Calculated properties

When ZnSiSbAs (space group Pc) (2/2 SL) is calculated with r2SCAN meta-GGA (remark: doubtful), the hole effective mass (harmonic mean over directions) is 0.162 m_e.
When phosphonitrile chloride (PNCl<sub>2</sub>) (space group Cmc2<sub>1</sub>) is calculated with r2SCAN+D3(BJ), the hole effective mass (harmonic mean over directions) is 2.660 m_e.